Computed values

titanium (space group P6/mmm), point defect Zr$_\text{Ti}$ (14-fold site), substituted fraction x = 1/36 | HSE (remark: doubtful: it includes the strain energy of another functional's geometry) | substitution energy: 0.3 eV